DFT results

With rev-vdW-DF2, we obtain for adsorbed SiCl3I on Si-terminated TaSi2(10-12) a length of the longest Cl-Si bond within the adsorbed species of 2.05 angstrom and a Si-I bond length of the adsorbed species of 2.43 angstrom.